Relaxed structures from a DFT study of the Si vacancy at the Si core of the 90° Shockley partial in SiC (F-43m)

They can include metastable forms and reference structures, such as a clean host or a free molecule. Learned potentials proposed many of the starting structures, and made any amorphous part.

The defect in the dipole's cell (C288Si287, charge +2), relaxed in r2SCAN:
575
Lattice="15.0888 -15.1411 0.0158 16.9147 15.1411 -0.0209 0 0 12.3218" pbc="T T T"
Si 17.474 -12.28 0.016
C 12.058 -10.417 0.01
Si 13.838 -9.78 0.01
Si 19.155 -9.743 0.007
C 8.443 -7.887 0.018
C 13.824 -7.885 0.007
Si 15.607 -7.255 0.007
Si 10.24 -7.249 0.007
Si 20.908 -7.248 0.006
C 15.642 -5.365 0.005
C 20.928 -5.378 0.007
Si 22.701 -4.781 0.023
Si 6.625 -4.69 0.015
Si 17.43 -4.735 0.003
C 22.753 -2.898 0.023
C 27.853 -2.915 0.006
C 6.582 -2.773 0.013
Si 2.907 -2.203 0.009
Si 14.016 -2.207 0
C 2.693 -0.309 0.013
C 14.24 -0.316 0
Si 10.87 0.474 0.015
C 16.256 2.209 -0.004
C 27.274 2.156 0.004
C 5.908 2.266 0
Si 18.069 2.842 -0.007
Si 29.049 2.828 -0.008
Si 12.794 2.882 -0.001
C 12.843 4.746 0.003
C 18.146 4.733 -0.001
C 23.547 4.678 0.028
Si 25.351 5.324 0.004
Si 9.349 5.403 -0.001
Si 14.62 5.371 0.001
Si 19.948 5.354 0.004
C 9.344 7.25 0.001
C 14.632 7.25 0.004
C 19.97 7.256 0.001
Si 11.108 7.86 0.021
Si 16.402 7.886 -0.001
Si 21.762 7.888 0.007
C 11.086 9.719 0.047
C 16.372 9.776 -0.006
C 21.75 9.801 -0.004
Si 12.833 10.358 0.005
Si 18.139 10.409 -0.008
C 18.056 12.304 -0.018
Si 6.267 0.412 0.079
Si 23.542 2.752 0.064
Si 24.525 -2.321 0.17
C 25.059 -0.499 0.605
C 26.595 -0.493 1.314
C 13.064 -12.937 1.543
Si 14.823 -12.296 1.547
C 14.745 -10.408 1.547
C 20.042 -10.366 1.538
Si 16.509 -9.77 1.548
C 11.13 -7.891 1.549
C 16.494 -7.886 1.545
C 21.779 -7.874 1.544
Si 12.928 -7.258 1.548
Si 18.263 -7.251 1.545
C 12.962 -5.353 1.548
C 18.292 -5.37 1.543
Si 20.066 -4.75 1.546
Si 9.364 -4.679 1.526
Si 14.768 -4.733 1.545
C 20.145 -2.868 1.538
C 9.405 -2.754 1.488
C 14.865 -2.838 1.544
Si 11.282 -2.177 1.524
Si 16.686 -2.209 1.537
C 22.166 -0.382 1.487
C 11.557 -0.283 1.525
C 16.909 -0.321 1.521
Si 13.416 0.341 1.532
Si 18.746 0.31 1.495
Si 30.188 0.312 1.503
C 3.286 2.23 1.532
C 13.607 2.219 1.536
C 18.946 2.197 1.525
C 8.434 2.489 1.538
Si 15.406 2.849 1.536
Si 20.788 2.802 1.531
Si 5.001 2.912 1.532
C 15.482 4.733 1.54
C 20.841 4.707 1.541
C 26.245 4.662 1.538
C 10.22 4.79 1.542
Si 6.701 5.417 1.524
Si 11.988 5.383 1.549
Si 17.269 5.367 1.539
C 22.667 7.248 1.549
C 17.29 7.258 1.539
Si 13.75 7.875 1.547
Si 19.074 7.889 1.539
C 13.719 9.751 1.547
C 19.051 9.789 1.534
Si 15.47 10.396 1.535
Si 20.833 10.428 1.536
C 15.384 12.282 1.52
Si 17.124 12.928 1.519
C 16.918 14.821 1.504
Si 11.132 -9.809 1.552
Si 23.549 -7.283 1.554
Si 7.544 -7.243 1.56
C 23.544 -5.44 1.56
C 7.552 -5.307 1.552
Si 25.295 -4.833 1.625
C 3.853 -2.808 1.554
Si 21.922 -2.27 1.552
Si 26.969 -2.328 1.553
Si 5.643 -2.147 1.568
C 5.419 -0.251 1.594
Si 3.535 0.35 1.553
Si 26.271 2.723 1.55
Si 10.189 2.929 1.557
Si 22.651 5.322 1.566
C 11.99 7.243 1.557
C 25.266 -2.992 1.715
C 24.382 2.105 1.655
Si 23.917 0.232 1.868
C 29.293 -0.337 3.004
Si 21.332 0.268 3.016
Si 27.408 0.264 2.959
C 15.728 -12.928 3.084
Si 17.472 -12.284 3.089
C 12.054 -10.425 3.088
C 17.402 -10.403 3.087
Si 13.836 -9.784 3.086
Si 19.151 -9.755 3.086
C 8.442 -7.892 3.097
C 13.824 -7.888 3.086
C 19.135 -7.887 3.085
Si 15.608 -7.257 3.085
Si 20.895 -7.264 3.085
Si 10.236 -7.243 3.089
C 15.643 -5.367 3.083
C 20.903 -5.411 3.086
C 10.255 -5.315 3.082
Si 22.67 -4.84 3.092
Si 6.651 -4.658 3.098
Si 12.073 -4.708 3.086
Si 17.43 -4.737 3.082
C 22.675 -3.016 3.088
C 27.856 -2.901 3.099
C 12.142 -2.799 3.086
C 17.527 -2.849 3.077
C 6.646 -2.69 3.1
Si 2.881 -2.203 3.082
Si 13.999 -2.199 3.082
Si 19.32 -2.224 3.075
Si 8.568 -2.125 3.057
C 2.655 -0.308 3.065
C 14.219 -0.31 3.08
C 19.531 -0.336 3.053
Si 0.841 0.323 3.058
Si 16.065 0.323 3.068
Si 10.767 0.383 3.077
C 11.004 2.247 3.079
C 16.261 2.208 3.071
C 21.65 2.154 3.094
C 27.249 2.161 3.062
C 5.834 2.343 3.086
Si 18.073 2.838 3.069
Si 29.038 2.816 3.058
Si 12.778 2.862 3.085
Si 7.569 2.978 3.076
C 12.842 4.737 3.086
C 18.15 4.731 3.076
C 23.543 4.676 3.127
C 7.574 4.83 3.071
Si 25.351 5.319 3.086
Si 9.343 5.409 3.08
Si 14.616 5.366 3.083
Si 19.951 5.352 3.08
C 14.629 7.245 3.084
C 9.341 7.258 3.084
C 19.975 7.259 3.079
Si 11.111 7.854 3.103
Si 16.398 7.882 3.08
Si 21.77 7.894 3.085
C 11.095 9.703 3.129
C 16.366 9.771 3.075
C 21.764 9.82 3.077
Si 12.832 10.361 3.093
Si 18.131 10.404 3.072
C 18.04 12.296 3.06
Si 14.474 12.916 3.052
C 9.091 -0.347 3.181
Si 6.056 0.501 3.204
Si 23.53 2.753 3.184
Si 24.357 -2.345 3.267
C 23.841 -0.512 3.731
C 22.298 -0.501 4.402
Si 8.118 0.533 4.376
C 26.74 -0.38 4.544
C 13.046 -12.941 4.619
Si 14.813 -12.301 4.623
C 14.739 -10.412 4.628
C 20.031 -10.363 4.637
Si 11.151 -9.787 4.63
Si 16.504 -9.773 4.626
C 11.141 -7.879 4.627
C 16.49 -7.888 4.626
C 21.776 -7.865 4.629
Si 12.934 -7.252 4.625
Si 18.259 -7.254 4.625
Si 23.548 -7.273 4.639
Si 7.542 -7.248 4.638
C 12.967 -5.351 4.621
C 18.287 -5.376 4.624
C 23.546 -5.422 4.645
C 7.548 -5.316 4.636
Si 20.06 -4.763 4.624
Si 9.361 -4.685 4.636
Si 14.77 -4.731 4.621
C 20.132 -2.891 4.62
C 3.813 -2.838 4.622
C 9.392 -2.757 4.647
C 14.868 -2.839 4.616
Si 21.905 -2.327 4.61
Si 26.965 -2.271 4.63
Si 5.577 -2.164 4.625
Si 11.275 -2.155 4.647
Si 16.685 -2.207 4.615
C 16.9 -0.319 4.608
Si 3.43 0.336 4.625
Si 13.402 0.343 4.636
Si 18.721 0.314 4.596
Si 30.161 0.308 4.564
C 3.259 2.227 4.621
C 13.624 2.221 4.619
C 18.933 2.202 4.613
C 8.436 2.342 4.598
Si 15.414 2.848 4.615
Si 20.767 2.815 4.618
Si 26.342 2.803 4.636
Si 4.975 2.913 4.624
Si 10.19 2.924 4.614
C 15.487 4.734 4.62
C 20.833 4.715 4.625
C 26.281 4.706 4.621
C 10.214 4.78 4.616
Si 22.644 5.332 4.648
Si 6.691 5.425 4.612
Si 11.985 5.381 4.628
Si 17.271 5.363 4.618
C 11.988 7.242 4.639
C 22.662 7.25 4.63
C 17.288 7.253 4.619
Si 13.751 7.872 4.627
Si 19.069 7.88 4.619
C 13.721 9.744 4.626
C 19.039 9.776 4.612
Si 15.467 10.396 4.614
Si 20.816 10.41 4.613
C 15.378 12.286 4.599
Si 17.118 12.928 4.596
C 16.904 14.822 4.572
Si 25.304 -4.82 4.683
C 25.282 -2.971 4.739
C 5.183 -0.291 4.657
C 11.545 -0.264 4.669
C 24.558 2.139 4.74
Si 24.99 0.259 4.952
C 7.773 -0.288 6.041
Si 21.504 0.259 6.045
Si 8.313 -2.149 6.117
C 19.616 -0.338 6.097
C 29.375 -0.339 6.124
Si 16.071 0.323 6.147
Si 27.574 0.262 6.079
C 21.682 2.156 6.135
C 5.874 2.255 6.149
Si 7.58 2.965 6.122
C 7.573 4.809 6.142
C 18.036 12.294 6.143
Si 14.479 12.908 6.141
C 15.715 -12.929 6.168
Si 17.456 -12.28 6.166
C 12.058 -10.419 6.171
C 17.397 -10.398 6.17
Si 13.838 -9.781 6.17
Si 19.146 -9.74 6.167
C 8.443 -7.891 6.178
C 13.825 -7.885 6.167
C 19.139 -7.871 6.169
Si 10.241 -7.251 6.169
Si 15.608 -7.255 6.166
Si 20.905 -7.244 6.169
C 15.642 -5.364 6.163
C 20.927 -5.376 6.17
C 10.27 -5.335 6.162
Si 22.701 -4.78 6.184
Si 6.6 -4.715 6.171
Si 12.085 -4.721 6.162
Si 17.43 -4.734 6.163
C 22.753 -2.897 6.184
C 27.852 -2.914 6.167
C 6.523 -2.817 6.166
C 12.179 -2.822 6.158
C 17.53 -2.845 6.157
Si 2.877 -2.211 6.165
Si 14.019 -2.202 6.159
Si 19.33 -2.22 6.15
C 2.622 -0.316 6.17
C 14.258 -0.315 6.157
Si 0.81 0.322 6.153
Si 6.024 0.364 6.161
C 16.264 2.209 6.156
C 27.273 2.155 6.165
C 11.065 2.349 6.158
Si 18.071 2.841 6.153
Si 23.542 2.752 6.224
Si 29.049 2.826 6.153
Si 12.821 2.904 6.158
C 18.147 4.731 6.16
C 23.547 4.677 6.188
C 12.863 4.767 6.166
Si 19.946 5.349 6.164
Si 25.351 5.321 6.165
Si 9.342 5.406 6.151
Si 14.629 5.381 6.162
C 19.965 7.248 6.162
C 9.34 7.253 6.16
C 14.636 7.256 6.166
Si 11.107 7.862 6.18
Si 16.402 7.887 6.159
Si 21.754 7.875 6.167
C 11.085 9.721 6.208
C 16.366 9.773 6.155
C 21.731 9.78 6.156
Si 12.832 10.359 6.165
Si 18.129 10.403 6.152
Si 24.525 -2.321 6.33
Si 10.885 0.506 6.27
C 25.06 -0.498 6.766
Si 8.776 0.543 7.329
C 26.596 -0.493 7.475
C 9.396 -2.721 7.636
C 22.164 -0.381 7.647
C 8.452 2.346 7.633
C 13.061 -12.937 7.708
Si 14.819 -12.296 7.711
C 14.743 -10.408 7.711
C 20.036 -10.373 7.703
Si 11.132 -9.811 7.713
Si 16.506 -9.769 7.71
C 11.132 -7.894 7.71
C 16.492 -7.885 7.708
C 21.776 -7.877 7.707
Si 12.93 -7.26 7.708
Si 23.546 -7.283 7.713
Si 7.545 -7.246 7.719
Si 18.261 -7.249 7.708
C 12.965 -5.357 7.705
C 18.291 -5.369 7.705
C 23.543 -5.44 7.721
C 7.551 -5.31 7.707
Si 9.364 -4.671 7.679
Si 14.77 -4.733 7.704
Si 20.065 -4.749 7.708
C 20.144 -2.866 7.699
C 3.825 -2.828 7.713
C 14.871 -2.838 7.702
Si 21.922 -2.27 7.713
Si 26.97 -2.328 7.715
Si 5.603 -2.191 7.718
Si 11.32 -2.167 7.684
Si 16.69 -2.207 7.696
C 5.298 -0.294 7.732
C 11.701 -0.3 7.734
C 16.918 -0.319 7.681
Si 3.432 0.348 7.7
Si 13.474 0.333 7.712
Si 18.75 0.311 7.656
Si 30.184 0.311 7.672
C 3.267 2.229 7.694
C 13.633 2.22 7.701
C 18.949 2.198 7.687
Si 26.271 2.722 7.712
Si 20.789 2.801 7.693
Si 4.984 2.909 7.659
Si 15.419 2.851 7.699
Si 10.202 2.973 7.676
C 15.489 4.736 7.702
C 20.842 4.706 7.703
C 26.245 4.661 7.7
C 10.219 4.81 7.701
Si 22.652 5.321 7.727
Si 6.696 5.415 7.679
Si 11.992 5.394 7.703
Si 17.272 5.367 7.7
C 22.667 7.245 7.71
C 11.99 7.25 7.717
C 17.289 7.257 7.701
Si 13.751 7.879 7.707
Si 19.07 7.884 7.7
C 13.719 9.753 7.709
C 19.042 9.781 7.695
Si 15.469 10.396 7.696
Si 20.819 10.412 7.694
C 15.382 12.282 7.684
Si 17.12 12.928 7.683
C 16.911 14.822 7.68
Si 25.294 -4.833 7.786
C 24.382 2.105 7.816
C 25.266 -2.992 7.876
Si 23.917 0.232 8.028
C 8.924 -0.234 9.081
Si 27.407 0.264 9.123
Si 13.835 -9.784 9.249
Si 19.151 -9.758 9.249
C 13.824 -7.889 9.248
C 19.135 -7.89 9.248
Si 15.607 -7.257 9.247
Si 20.895 -7.266 9.247
Si 10.237 -7.242 9.246
C 15.643 -5.367 9.245
C 20.903 -5.413 9.248
C 10.258 -5.311 9.234
Si 12.082 -4.717 9.243
Si 17.429 -4.735 9.244
C 22.674 -3.017 9.249
C 12.163 -2.814 9.245
C 17.527 -2.848 9.24
C 6.648 -2.698 9.243
Si 14.02 -2.201 9.244
Si 19.32 -2.222 9.237
Si 8.557 -2.124 9.207
C 19.533 -0.335 9.216
C 29.291 -0.337 9.171
Si 0.836 0.326 9.239
Si 16.093 0.323 9.239
Si 21.333 0.268 9.178
Si 10.849 0.385 9.214
C 16.269 2.21 9.238
C 27.249 2.161 9.225
C 5.859 2.306 9.223
C 10.999 2.256 9.219
Si 18.079 2.84 9.233
Si 29.037 2.816 9.221
Si 12.788 2.868 9.23
Si 7.602 2.951 9.171
C 12.842 4.741 9.243
C 18.152 4.733 9.238
C 7.578 4.795 9.215
Si 25.352 5.32 9.248
Si 9.341 5.413 9.234
Si 14.619 5.368 9.24
Si 19.953 5.354 9.242
C 14.63 7.247 9.245
C 9.337 7.258 9.245
C 19.976 7.26 9.24
Si 16.4 7.884 9.24
Si 21.771 7.894 9.245
C 16.368 9.772 9.237
C 21.765 9.82 9.234
Si 18.132 10.405 9.234
C 18.044 12.299 9.226
Si 14.473 12.916 9.216
C 15.73 -12.927 9.252
Si 17.471 -12.278 9.254
C 12.054 -10.426 9.251
C 17.401 -10.402 9.251
C 8.443 -7.89 9.258
Si 22.67 -4.841 9.254
Si 6.654 -4.667 9.25
C 27.855 -2.901 9.262
Si 2.887 -2.207 9.252
C 2.667 -0.306 9.259
C 14.273 -0.313 9.257
Si 5.825 0.503 9.251
C 21.651 2.155 9.256
Si 23.531 2.753 9.346
C 23.544 4.677 9.289
Si 11.109 7.854 9.263
C 11.094 9.703 9.291
Si 12.832 10.361 9.255
Si 24.357 -2.345 9.428
C 23.841 -0.513 9.892
C 22.298 -0.501 10.564
Si 8.463 0.546 10.649
C 26.738 -0.381 10.706
Si 30.162 0.309 10.731
C 8.43 2.347 10.728
C 16.91 14.823 10.745
C 13.049 -12.94 10.783
Si 14.816 -12.299 10.789
C 14.74 -10.411 10.791
C 20.046 -10.374 10.791
Si 11.15 -9.786 10.791
Si 16.505 -9.772 10.791
C 11.14 -7.877 10.787
C 16.49 -7.888 10.788
C 21.781 -7.876 10.787
Si 12.934 -7.253 10.787
Si 18.259 -7.254 10.787
Si 23.549 -7.274 10.802
Si 7.545 -7.243 10.799
C 12.968 -5.354 10.783
C 18.286 -5.377 10.785
C 23.546 -5.424 10.807
C 7.555 -5.305 10.794
Si 20.059 -4.763 10.786
Si 25.304 -4.821 10.845
Si 9.369 -4.678 10.786
Si 14.772 -4.734 10.785
C 20.131 -2.891 10.781
C 3.852 -2.812 10.785
C 14.873 -2.841 10.783
C 9.412 -2.744 10.78
Si 21.904 -2.327 10.771
Si 26.964 -2.271 10.792
Si 5.642 -2.17 10.789
Si 11.29 -2.189 10.791
Si 16.69 -2.207 10.781
C 5.4 -0.266 10.834
C 11.54 -0.285 10.796
C 16.913 -0.32 10.781
Si 13.437 0.345 10.786
Si 18.728 0.315 10.763
Si 3.481 0.359 10.803
C 3.288 2.234 10.78
C 13.61 2.221 10.779
C 18.936 2.203 10.777
Si 20.769 2.817 10.781
Si 26.341 2.803 10.797
Si 5.007 2.908 10.805
Si 10.194 2.943 10.753
Si 15.413 2.85 10.776
C 15.484 4.734 10.781
C 20.835 4.718 10.787
C 26.28 4.707 10.783
C 10.212 4.784 10.773
Si 22.645 5.335 10.81
Si 6.704 5.412 10.764
Si 11.985 5.382 10.784
Si 17.272 5.366 10.779
C 11.988 7.24 10.8
C 17.291 7.257 10.78
C 22.665 7.256 10.791
Si 13.751 7.871 10.787
Si 19.075 7.887 10.78
C 13.722 9.744 10.788
C 19.052 9.787 10.773
Si 15.469 10.397 10.776
Si 20.833 10.423 10.775
C 15.382 12.288 10.762
Si 17.124 12.93 10.763
C 25.28 -2.972 10.9
C 24.558 2.14 10.901
Si 24.989 0.258 11.113
C 8.117 -0.271 12.161
Si 21.506 0.259 12.208
Si 27.572 0.263 12.24
C 15.731 -12.927 12.327
C 17.406 -10.398 12.329
C 19.143 -7.873 12.325
C 10.268 -5.332 12.319
Si 12.084 -4.723 12.324
C 12.173 -2.821 12.321
C 17.531 -2.846 12.321
Si 19.331 -2.221 12.313
Si 8.401 -2.124 12.295
C 19.619 -0.339 12.262
C 29.371 -0.34 12.284
Si 0.842 0.326 12.313
Si 16.067 0.322 12.312
C 21.683 2.156 12.297
C 10.994 2.294 12.312
Si 7.601 2.957 12.306
C 7.587 4.809 12.302
Si 14.479 12.908 12.302
